We ran LDA on Al₂AgCo₂Ni [P4̄m2] (constrained to the NiCo₂CuAl₂ lattice) and found that its DOS within ~0.4 eV of EF is 1.163 states/eV per atom, its spin polarisation of the electronic states near the Fermi level is -60.34 % and its maximum site-projected spin moment is 1.536 μ_B.